Computed values

optB88-vdW gives ordered Si4Sn2.5Ge0.5C (Amm2) (remark: doubtful: it includes the strain energy of another functional's geometry) a formation energy referenced to the Pmm2 phases of Si4CGe3 and Si4CSn3 of 29.07 meV/atom.